Simulation summary

Zn₃Pt₂La₃ (Cmcm), neutral Zn vacancy (V_Zn), Zn-rich chemical potentials; r2SCAN; formation energy: 0.86 eV
Cd₂HgMgS₄ (I4̄2m), neutral S vacancy (V_S), S-rich chemical potentials; HSE06; formation energy: 2.58 eV
Ag₂CdC₂O₆ (R3̄), neutral O vacancy (V_O), O-rich chemical potentials; HSE06; formation energy: 3.53 eV
K₃AsSe₄ (Pnma), neutral Se vacancy (V_Se), Se-rich chemical potentials; r2SCAN; formation energy: 0.70 eV
HgAg₄Ge₂S₇ (Cc), neutral Ag vacancy (V_Ag), Ag-rich chemical potentials; r2SCAN; formation energy: 0.90 eV
GaIrMg₂ (P6₃/mmc), neutral Mg vacancy (V_Mg), Mg-rich chemical potentials; r2SCAN; formation energy: 1.25 eV
n = 2 Ruddlesden–Popper Ti₂Sr₃O₇, neutral O vacancy (V_O), O-rich chemical potentials; r2SCAN; formation energy: 4.51 eV
Pt₃CoSc₄ (Pmmm), neutral Pt vacancy (V_Pt), Pt-rich chemical potentials; r2SCAN; formation energy: 2.39 eV
RbSbS₂ (P1̄), neutral Sb vacancy (V_Sb), Sb-rich chemical potentials; r²SCAN+rVV10; formation energy: 2.44 eV
Mn₅Sr₅O₁₃ (P4/m), neutral Mn vacancy (V_Mn), Mn-rich chemical potentials; r²SCAN+U; formation energy: 5.76 eV
PdCuS₂ (P4₂/mmc), neutral Cu vacancy (V_Cu), Cu-rich chemical potentials; r2SCAN; formation energy: 1.78 eV
LaCu3Ni4O12 (Im-3), neutral O vacancy, O-rich; r2SCAN; formation energy: 1.86 eV
Tl₄Ho₅ (P6₃/mcm), neutral Tl vacancy (V_Tl), Tl-rich chemical potentials; PBEsol; formation energy: 1.03 eV
Bi4Al7CrO18 (P2), neutral O vacancy, O-rich; r2SCAN; formation energy: 4.66 eV
Al₂Ca₄Si₂O₁₁ (C2), neutral O vacancy (V_O), O-rich chemical potentials; r2SCAN; formation energy: 5.74 eV
CuIrB (Fdd2), neutral Cu vacancy (V_Cu), Cu-rich chemical potentials; r2SCAN; formation energy: 0.72 eV
VLiSiO₄ (Cmcm), neutral Si vacancy (Vac_Si), Si-rich chemical potentials; r²SCAN+U; formation energy: 6.43 eV
ZrCu₄S₄ (I4̄2m), neutral Cu vacancy (V_Cu), Cu-rich chemical potentials; r2SCAN; formation energy: -0.17 eV
Al₂ZnTe₄ (I4̄), neutral Al vacancy (V_Al), Al-rich chemical potentials; r²SCAN+rVV10; formation energy: 2.80 eV
CaMgGeO4 (Pnma), neutral Mg vacancy, Mg-rich; r2SCAN; formation energy: 9.85 eV
MgGaO(BO3) (Pnma), neutral B vacancy, B-rich; r2SCAN; formation energy: 9.36 eV
In₄CdSb₄S (R3m), neutral S vacancy (V_S), S-rich chemical potentials; r²SCAN+rVV10; formation energy: 2.32 eV
GaVTiC (P6₃mc), neutral Ga vacancy (Vac_Ga), Ga-rich chemical potentials; r2SCAN; formation energy: 2.73 eV
Sr2Ta5O9 (P4/mmm), neutral O vacancy, O-rich; r2SCAN; formation energy: 5.90 eV
Cd2Nb2O7 (Fd-3m), neutral Cd vacancy, Cd-rich; r2SCAN; formation energy: 5.22 eV
SnHgAg₂TeS₃ (Cm), neutral Ag vacancy (V_Ag), Ag-rich chemical potentials; r²SCAN+rVV10; formation energy: 0.46 eV
AlZr6N4 (Cmcm), neutral N vacancy, N-rich; r2SCAN; formation energy: 3.46 eV
Li6Cu8ZnMo12O48 (P1), neutral O vacancy, O-rich; r2SCAN; formation energy: 1.95 eV
Ba3Ag2S4 (C2/c), neutral S vacancy, S-rich; r2SCAN; formation energy: 3.40 eV
PtPbS (P2₁3), neutral Pt vacancy (V_Pt), Pt-rich chemical potentials; r2SCAN; formation energy: 1.85 eV
La2MgTiO6 (P21/c), neutral O vacancy, O-rich; HSE06; formation energy: 6.26 eV
PdRb₂Se₂ (Immm), neutral Pd vacancy (V_Pd), Pd-rich chemical potentials; r²SCAN+rVV10; formation energy: 2.36 eV